Relaxed structures from a DFT study of the aqueous cleavage of the Si-Si bond of SiH2F-SiH3 (a cluster model of silicon) by acid hydrolysis with H3O⁺; 3 further explicit waters

They can include metastable forms and fragments. Learned potentials proposed many of the starting structures.

The reactants' complex (1 F, 14 H, 4 O and 2 Si atoms, charge +1, singlet), relaxed in B3LYP-D4 in a continuum of water:
21
pbc="F F F"
F -0.138 -3.73 0.977
Si 0.618 -2.302 0.621
Si -0.55 -1.493 -1.254
O 0.12 1.873 0.653
O 1.983 0.099 0.307
O -0.748 2.544 -1.672
O -1.8 0.685 1.888
H 2.021 -2.696 0.367
H 0.472 -1.513 1.862
H -1.862 -0.94 -0.826
H -0.799 -2.627 -2.184
H 0.204 -0.437 -1.973
H -0.215 2.148 -0.276
H -0.643 1.389 1.14
H 0.879 1.208 0.524
H 2.442 0.189 -0.545
H 2.683 0.141 0.979
H -0.377 3.381 -1.996
H -0.49 1.881 -2.333
H -2.353 0.196 1.255
H -1.447 0.003 2.484

The products' complex (1 F, 14 H, 4 O and 2 Si atoms, charge +1, singlet), relaxed in B3LYP-D4 in a continuum of water:
21
pbc="F F F"
F 1.727 3.365 -1.192
Si 1.161 1.884 -1.546
Si -0.239 -1.956 -1.515
O 1.369 -0.153 1.741
O 0.376 1.288 -0.24
O -1.268 -0.579 2.4
O -2.037 0.927 0.604
H 0.179 2.059 -2.626
H 2.34 1.068 -1.883
H -0.374 -3.288 -2.155
H 0.648 -2.064 -0.333
H 0.347 -1.006 -2.492
H 1.862 -0.931 1.43
H -0.288 -0.539 2.266
H 1.948 0.281 2.389
H 0.848 0.786 0.49
H -1.15 1.149 0.16
H -1.774 0.23 1.392
H -1.518 -1.507 2.262
H -1.577 -1.472 -1.097
H -2.579 0.454 -0.054

An intermediate (1 F, 14 H, 4 O and 2 Si atoms, charge +1, singlet), relaxed in B3LYP-D4 in a continuum of water:
21
pbc="F F F"
F 1.587 1.298 -3.79
Si 0.591 0.626 -2.621
Si 1.753 1.082 -0.633
O -1.751 1.17 1.168
O -0.961 -0.402 -1.067
O -0.304 -0.477 2.458
O 0.141 -2.3 0.738
H -0.655 1.385 -2.857
H 0.558 -0.781 -3.071
H 3.016 1.82 -0.907
H 0.923 1.912 0.28
H 2.101 -0.18 0.071
H -1.384 2.07 1.16
H -1.34 0.194 -0.388
H -2.674 1.259 1.46
H -0.919 0.209 1.986
H -0.596 -1.151 -0.551
H -0.771 -0.83 3.238
H -0.118 -1.257 1.804
H 1.087 -2.489 0.614
H -0.283 -3.158 0.907
